antifluorite Li2Te [#225], at 2 GPa by RPBE => hole effective mass mh* harmonically averaged over directions 0.470 m0
half-Heusler ZrCoBi, +1.5% biaxial strain in the (110) plane by PBE (remark: doubtful) => hole effective mass mh* harmonically averaged over directions 0.425 m0
BaPbTi2O6 [Pmm2], +3% biaxial strain in the (001) plane, other dimensions held by PBE => hole effective mass mh* harmonically averaged over directions 1.041 m0
orthorhombic Si2GeO6 [#21], +1% biaxial strain in the (010) plane by LDA (remark: doubtful) => hole effective mass mh* harmonically averaged over directions 2.801 m0
cubic GeTe [#225] by PBE => hole effective mass mh* harmonically averaged over directions 0.033 m0; vs experimental value: GeTe (R3m): hole mass 0.3 m_e (2e+20 carriers per cm³, density-of-states)
monoclinic Sc2GeSiO7 [#8], +1.6% biaxial strain in the (001) plane by r²SCAN+rVV10 (remark: doubtful) => hole effective mass mh* harmonically averaged over directions 2.410 m0
rhombohedral ordered BiSbS1.5Se1.5 [#160], +1.5% uniaxial strain along [1-100] by r²SCAN+D3(BJ) (remark: doubtful) => hole effective mass mh* harmonically averaged over directions 0.346 m0
3C-SiC [F-43m], +3% biaxial strain in the (111) plane by GFN1-xTB (tight binding) => hole effective mass mh* harmonically averaged over directions 0.757 m0, energy relative to the unstrained structure 29.43 meV atom⁻¹, half-trace of the in-plane stress tensor (compression negative) 13.26 GPa; vs experimental value: unstrained SiC (3C, F-43m): hole mass 0.45 m_e
rhombohedral InAlZnO4 [#160] by LDA (remark: doubtful) => hole effective mass mh* harmonically averaged over directions 2.977 m0
YTaO4 [P-4m2] by LDA (remark: doubtful) => hole effective mass mh* harmonically averaged over directions 1.267 m0
Cd2WMoO8 [P2], -2.4% uniaxial strain along [001] by PBEsol => hole effective mass mh* harmonically averaged over directions 0.992 m0, energy relative to the unstrained structure 3.584 meV atom⁻¹, uniaxial tensile stress (negative in compression) -3.506 GPa
Sc2In2GaN5 [R3m], +1.5% biaxial strain in the (0001) plane by LDA => hole effective mass mh* harmonically averaged over directions 0.691 m0, energy relative to the unstrained structure 6.822 meV atom⁻¹, half-trace of the in-plane stress tensor (compression negative) 6.690 GPa
alpha-quartz SiO2 [P3221] by PBEsol (remark: doubtful) => hole effective mass mh* harmonically averaged over directions 3.304 m0
thorium brannerite (ThTi2O6), +3% uniaxial strain along [001] by LAK => hole effective mass mh* harmonically averaged over directions 1.464 m0
monoclinic LaScO3 [#12], -0.5% biaxial strain in the (100) plane by PBEsol => hole effective mass mh* harmonically averaged over directions 1.596 m0, energy relative to the unstrained structure 0.553 meV atom⁻¹, half-trace of the in-plane stress tensor (compression negative) -1.030 GPa
Sb2SSeTe [R3m] by LDA => hole effective mass mh* harmonically averaged over directions 0.196 m0